{"formula": "ZrTiCu", "sg": "#74", "xc": "DFT-PBEsol", "remark": "without LO-TO splitting", "highest Γ-point phonon frequency [cm⁻¹]": 275}
{"formula": "ordered Cs0.5Rb0.5K2TeH", "sg": "#139", "case": "-1.5% axial strain in the [110] direction", "xc": "AM05", "E(ε) − E(0) [meV/atom]": 0.647, "uniaxial normal stress (compression negative) [GPa]": -0.428}
{"formula": "MgYNi2Si2", "sg": "#164", "xc": "PET-OMat-S (machine-learned potential)", "formation enthalpy [eV/atom]": -0.64}
{"formula": "LiSc2BiO6", "sg": "#146", "xc": "DFT (LDA)", "relative permittivity εr (electronic contribution, averaged over directions)": 5.064, "zero-frequency electronic refractive index (directional average)": 2.250, "double refraction (ne − no)": -0.074}
{"formula": "MoCu2Au2", "sg": "#164", "xc": "EAM (force field)", "remark": "without LO-TO splitting", "highest Γ-point phonon frequency [cm⁻¹]": 207}
{"formula": "Li6PO5I", "sg": "#216", "xc": "SevenNet-l3i5 (machine-learned potential)", "bulk modulus [GPa]": 55}
{"formula": "TiTaWAl", "sg": "#99", "xc": "PET-OMAD-S (machine-learned potential)", "volume [Å^3/atom]": 16.2}
{"formula": "ordered PbS0.4Se0.2Te0.4", "sg": "#12", "xc": "DFT-PBEsol", "remark": "doubtful", "effective mass of electrons [m₀]": 0.12}